1. LaCoAs (I41md): r²SCAN+rVV10 electronic DOS in a window of about ±0.2 eV centered on the Fermi energy 0.984 states/eV per atom